According to LDA, a substitutional In impurity at the Sb site in Pt7Sb [Fm-3m] (12.5% In) has a density of electronic states g(E) within roughly 0.4 eV on either side of the Fermi level of 1.050 states/eV per atom.
At the HSEsol level, neutral antisite Au on the Sb sublattice in In3Au4Sb [I4/mmm] (32-atom cell) (remark: doubtful) shows a density of electronic states g(E) within roughly 0.4 eV on either side of the Fermi level of 0.329 states/eV per atom.
According to r²SCAN, ZnNi2Mn [Fm-3m] has a density of electronic states g(E) within roughly 0.4 eV on either side of the Fermi level of 0.347 states/eV per atom, a near-E_F spin polarization of -9.92 % and a maximum atom-resolved spin moment of 3.734 μ_B.
At the MS-PBEl level, OsO2Cl2 [Fmmm] (remark: doubtful: the average over energy may be far from the value at the Fermi level itself, and can even change the other way) shows a density of electronic states g(E) within roughly 0.4 eV on either side of the Fermi level of 0.632 states/eV per atom.
At the GFN1-xTB (tight binding) level, Sb substituting for Sn in TiSnPt2Se8 [P3m1] (1 in 4) (remark: doubtful: it relaxed to a cell whose proportions differ from the given one's by over 8%) shows a density of electronic states g(E) within roughly 0.4 eV on either side of the Fermi level of 0.798 states/eV per atom.
According to vdW-DF3-opt1, a substitutional B impurity at the C site in Ru2La2CGe2 [C2/m] (1 in 4) has a density of electronic states g(E) within roughly 0.4 eV on either side of the Fermi level of 0.517 states/eV per atom.
At the r2SCAN+D3(BJ) level, a neutral Zn vacancy defect (site 3 of 3) in Zn9Ag2Ca [C2/m] (36-atom cell) (remark: doubtful: a label or description may not fit the structure that was computed) shows a density of electronic states g(E) within roughly 0.4 eV on either side of the Fermi level of 0.245 states/eV per atom.
According to vdW-DF2, Ir4LaSe8 [R-3m] has a density of electronic states g(E) within roughly 0.4 eV on either side of the Fermi level of 0.465 states/eV per atom.
According to r²SCAN, substitutional Cr in bcc Au (12.5% Cr) has a density of electronic states g(E) within roughly 0.4 eV on either side of the Fermi level of 0.340 states/eV per atom, a near-E_F spin polarization of 26.27 %, a total magnetization of the cell of 4.356 μ_B and a maximum atom-resolved spin moment of 4.009 μ_B.
According to HSE, Pt2RhTi3 [P4/mmm] has a density of electronic states g(E) within roughly 0.4 eV on either side of the Fermi level of 0.759 states/eV per atom.
According to r2SCAN+SOC, Ir4TiHf7 [Cm] (far pair) has a density of electronic states g(E) within roughly 0.4 eV on either side of the Fermi level of 0.561 states/eV per atom.
At the HSE12s level, a neutral Al vacancy defect in AlZnMg6 [P-6m2] (48-atom cell) (remark: doubtful) shows a density of electronic states g(E) within roughly 0.4 eV on either side of the Fermi level of 0.308 states/eV per atom.
According to r2SCAN+SOC, eta-Ta2N3 [Pnma] (remark: doubtful: the cell's symmetry or starting geometry may have kept it from a lower structure) has a density of electronic states g(E) within roughly 0.4 eV on either side of the Fermi level of 0.269 states/eV per atom.
According to HSE, a neutral Ga vacancy defect (site 1 of 5) in AlGa5N5As [Cm] (36-atom cell) has a density of electronic states g(E) within roughly 0.4 eV on either side of the Fermi level of 0.155 states/eV per atom.
According to r2SCAN+D3(BJ), a neutral N vacancy defect (site 1 of 2) in Ti8CN4 [R-3m] (26-atom cell) has a density of electronic states g(E) within roughly 0.4 eV on either side of the Fermi level of 0.599 states/eV per atom.
According to GGA-PBEsol, a substitutional Cd impurity at the Cu site (site 2 of 2) in NiCu4Si2S7 [P1] (1 in 8) has a density of electronic states g(E) within roughly 0.4 eV on either side of the Fermi level of 0.391 states/eV per atom, a near-E_F spin polarization of -24.96 %, a total magnetization of the cell of 2.654 μ_B and a maximum atom-resolved spin moment of 0.761 μ_B.
At the r²SCAN level, Ni substituting for Pt in BaTiPt [P4/nmm] (1 in 8) shows a density of electronic states g(E) within roughly 0.4 eV on either side of the Fermi level of 1.062 states/eV per atom.
According to GGA-PBEsol, neutral antisite Y on the Pt sublattice (4-fold site) in Pt3CrY2Si4 [P-4m2] (30-atom cell) has a density of electronic states g(E) within roughly 0.4 eV on either side of the Fermi level of 0.451 states/eV per atom, a near-E_F spin polarization of -7.92 %, a total magnetization of the cell of 8.156 μ_B and a maximum atom-resolved spin moment of 2.389 μ_B.
According to optB88-vdW, a substitutional Li impurity at the Ti site in r-Al2Ti (1 in 8) has a density of electronic states g(E) within roughly 0.4 eV on either side of the Fermi level of 0.442 states/eV per atom.
At the OFR2 level, a substitutional Sn impurity at the In site (next to 3 Co, 3 Cu and 3 In) in In2CuCo [P6/mmm] (1 in 18) shows a density of electronic states g(E) within roughly 0.4 eV on either side of the Fermi level of 0.558 states/eV per atom, a near-E_F spin polarization of -47.12 %, a total magnetization of the cell of 11.86 μ_B and a maximum atom-resolved spin moment of 1.415 μ_B.
At the r²SCAN level, PtTiSc [P-62m] shows a density of electronic states g(E) within roughly 0.4 eV on either side of the Fermi level of 0.791 states/eV per atom.
According to HSE, a substitutional In impurity at the Pd site in Zn2Pd3Hf3 [P63/mcm] (1 in 12) has a density of electronic states g(E) within roughly 0.4 eV on either side of the Fermi level of 0.453 states/eV per atom.
At the GGA-PBEsol level, HfPdIn2 [P4/mmm] shows a density of electronic states g(E) within roughly 0.4 eV on either side of the Fermi level of 0.421 states/eV per atom.
According to r2SCAN+D3(BJ)-ATM, D022 Pd3V [I4/mmm] has a density of electronic states g(E) within roughly 0.4 eV on either side of the Fermi level of 0.880 states/eV per atom, a near-E_F spin polarization of 36.72 % and a maximum atom-resolved spin moment of 1.368 μ_B.